* Ca₃Mg₄Sc (P4/mmm): GGA-PBEsol ΔHf -0.1 eV per atom
* ordered Hf₀.₅Zr₀.₅Ga (I4̄m2), (100) surface, 9.6 Å slab: GGA-PBEsol surface energy 2.2 J m-2
* Hf₂Nb₂CN₃ (P4/mmm), neutral V_Nb center, supercell size: 32 atoms: GGA-PBEsol near-Fermi-level density of states (DOS, window half-width ≈ 0.4 eV) 0.342 states/eV per atom
* SrRuCoAs2 (I-4m2), neutral Ru-on-Co antisite, 25-atom cell: rev-vdW-DF2 near-Fermi-level density of states (DOS, window half-width ≈ 0.4 eV) 0.457 states/eV per atom
* Ti₂GeO₆ (C2/c), (001) surface, 10.1 Å slab: HSE06 electron affinity 4.0 eV
* ZrTi3Ru2 (P4/mmm), Mg substituting for Ti (13-fold site), 1 in 12: r²SCAN near-Fermi-level density of states (DOS, window half-width ≈ 0.4 eV) 0.698 states/eV per atom
* ordered FrBr₀.₄I₀.₆ (C2/m): PET-MAD-S 1.6+D3(BJ) (machine-learned potential) ΔHf -1.9 eV per atom
* Ni3Sn (P63/mmc), Ag substituting for Sn, 1 in 6: r2SCAN+rVV10 substitutional energy 1.8 eV
* Zn₂Si₂PSb₂As (C2): GGA-PBEsol crystal density 4.756 g/cm3, mean nearest-neighbour distance 2.397 Å, cell parameter a 12.65 Å, cell parameter along the b axis 5.786 Å, c 5.712 Å, β (conventional cell) 116.4 degrees
* PtSbSe (P3m1), (112̄0) surface, 15.5 Å slab: r2SCAN+SOC WF 5.0 eV
* Ca₂ScCuO₆ (Fm3̄m): LDA+U mean atomic volume 11 Å^3/atom
* pseudobrookite magnesium dititanate, vanadium substituting for Mg, 1-in-6 replacement: r²SCAN total magnetic moment per cell 3 μ_B